Simulation summary

Crystal; System; Functional; Remark; Segregation energy, E_seg = E(segregated) − E(most stable site in bulk Mo) [eV]
asymmetric coincidence-site-lattice GB in bcc Mo, Σ = 75, 52.2°, (3 -4 0)/(2 -11 10), with O interstitial; site ranked 42 of 142 from the most stable by a learned potential, 0.67 solute atoms per nm²; GGA-PBEsol; not checked against measurements; -1.83